{"formula": "hexagonal H2CdO2", "case": "under biaxial strain of +0.5% in the (0001) plane", "xc": "r²SCAN+D3(BJ)", "energy relative to the unstrained cell [meV/atom]": 0.139, "mean in-plane stress, positive in tension [GPa]": 0.767}